Simulation summary

Crystal; Space group; Case; Method; Remark; Result; observed
In2Ga2Sb3As; P3m1; -; HSE03; -; DOS near EF (about ±0.2 eV) 0.044 states/eV per atom; -
orthorhombic B2CoFe3; #42; -; r²SCAN; -; mean atomic volume 9 Å^3/atom; -
orthorhombic Mg2Se2SiTe2; #42; -; SevenNet-0 (machine-learned potential); doubtful: it relaxed to a cell whose proportions differ from the given one's by over 8%; mean atomic volume 30 Å^3/atom; -
Sn2TiTe6; P-3m1; -; HSE06+D3(BJ); -; mean atomic volume 28 Å^3/atom; -
tetragonal Cu2S4SnZn; #121; uniaxially strained by +0.75% along [100]; GGA-PBEsol; -; "strain energy per atom 0.170 meV/atom; stress along the uniaxial loading direction (positive for tension) 0.380 GPa"; -
Sr2OI2; Ibam; -1% biaxial strain in the (100) plane; GGA-PBEsol; -; "lowest ω_opt(Γ) (< 0 if imaginary) 46.37 cm^-1; average electronic part of the relative permittivity 4.116; directionally averaged long-wavelength refractive index 2.029"; -
rhombohedral Se2Zr; #166; -; HSE06+D3(BJ); -; mean atomic volume 25 Å^3/atom; -
tetragonal NO2SrTa; #108; -; HSE; -; calculated band-gap energy 2.8 eV; NO2SrTa (perovskite, I4/mcm): band gap 2.2 eV